| Crystal | Space group | System | Theory | Remark | Result |
|---|---|---|---|---|---|
| SiMe3Cl adsorbed on GaAs(100)-(2×2), ending in As-S pairs | - | undissociated, 0.78 molecules/nm² | HSE06-D3//r2SCAN+rVV10 | not checked against measurements | adsorption energy, negative when adsorption is favourable -0.76 eV |
| reaction NH* → H* + N* on Al/Ni-terminated NiAl(110) precovered with 7.5 Al(CH3) per nm² | - | A = 0.94 nm² | rev-vdW-DF2 | this method missed its lab check on clean surfaces' barriers; the barrier may be too high, as the path starts above the reactants' lowest state; the surface itself rearranges; the layer rearranges into a higher form than its reference, and a lower one may exist | reverse activation barrier from the separately adsorbed products 1.99 eV; ΔΔE_TS (covered − clean, each vs. gas phase) 1.65 eV |
| β-Si3N4(10-10) with 4.5 NH2 and 4.5 NH per nm² | - | band of the N-H stretch of hydrogen-bonded NH bonded to two Si (one mode per cell) at the reacting site after the step N-H* + SiMe3(NMe2) → N-SiMe3* + HNMe2, 1.3 nm² cell | PBEsol | the product may have lower forms | d$_{avg}$ of the bonds involved in the stretching mode 1.041 Å |
| a-C:H with a hydrogen content of 36 at.% (simulation cell C$_{96}$H$_{54}$) | - | reaction C-C + HBr → C-Br + H-C of one molecule with one C-C bond, for a typical C–C bond of 1.58 Å, with 2 H and 2 C neighbors on the attacked atom and 1 H and 3 C on the leaving atom, whose other bonds make angles of 101°, 106° and 113° with this bond | rev-vdW-DF2 on r2SCAN+rVV10 geometries | not checked against measurements; the glass is a bond-switching model | energy of the pre-reaction complex relative to the gas-phase molecule and the bare glass 0.82 eV |
| SiF$_{4}$* → SiF$_{3}$* + F* on Si-terminated PtSi(011) (b < a < c) with 10.1 Si nm⁻² preadsorbed | - | A = 1.58 nm² | optB88-vdW//rev-vdW-DF2 | not checked against measurements | ΔE$_{rxn}$ (species adsorbed separately) -0.71 eV |
| reaction Ru(C6H6)(tmm)* → Ru(CH2C(CH)CH2)(C6H6)* + H* on Ru(0001) precovered with 7.5 CO per nm² | - | 1.59 nm² cell, tmm: trimethylenemethane | RPBE//rev-vdW-DF2 | - | ΔΔE_TS (covered − clean, each vs. gas phase) 0.88 eV |
| HfB2 | P6/mmm | interstitial C, most stable site, C next to 2 B, C taken from diamond | r2SCAN+rVV10 on rescaled r2SCAN geometries | not checked against measurements | dissolution energy neglecting zero-point vibrations 5.35 eV |
| rhombohedral perovskite AlLaO$_{3}$ | - | Mg–H defect pair (Mg$_{\mathrm{Al}}$–H$_{\mathrm{i}}$), q = 0 | r2SCAN | - | Q_O (Bader, single atom at r = 1.3 Å from the defect centre) -1.46 e; Q_O (Bader, single atom at r = 1.6 Å from the defect centre) -1.50 e; Q_O (Bader, single atom at r = 2.1 Å from the defect centre) -1.52 e; Q_O (Bader, single atom at r = 2.2 Å from the defect centre) -1.52 e; Q_O (Bader, single atom at r = 2.5 Å from the defect centre) -1.52 e; Q_O (Bader, single atom at r = 2.7 Å from the defect centre) -1.52 e |
| gaseous Zn(allyl)2 | - | name: bis(allyl)zinc | CCSD(T)//ωB97X-D3(BJ) | not checked against measurements | electron affinity E(optimized neutral) − E(optimized anion) 0.01 eV; vertical electron detachment energy of the anion 0.76 eV |
| alpha-cristobalite SiO$_{2}$ (101) surface, single silanol coverage 4.9 /nm² | - | reaction O-Mn(iPr-amd)* + H2O + H2O → O-Mn(OH)* + HiPr-amd + H2O (co-reactant's ligand exchange; following O-H* + Mn(iPr-amd)2 → O-Mn(iPr-amd)* + HiPr-amd; the grafted Mn is bonded to one O and one OH of the surface; iPr-amd = N,N'-diisopropylacetamidinato), surface supercell of 1.63 nm² | r2SCAN+rVV10 | - | Bader charge of the reacting Mn atom at the transition state 1.50 e |
| amorphous indium gallium zinc oxide with an atomic ratio of In:Ga:Zn = 2:3:1 | - | Ga atom (bonded to 5 O at 1.89 to 2.13 Å), quenched structure 5, no defects | LAK on r2SCAN geometries | such values missed their lab check; a learned potential made the glass | ⁷¹Ga quadrupole coupling C_Q (eQV_zz/h) 9.0 MHz |
| GaN | - | Ca–Mn defect pair (CaGa–MnGa), total magnetic moment 3 μB for q = 0 and 4 μB for q = -1 | r2SCAN + one-dimensional multiphonon theory with HSE06 coupling | such values missed their lab check badly, and real capture can be far faster | direct multiphonon electron capture cross-section at 300 K, charge state 0 2.3e-17 cm² |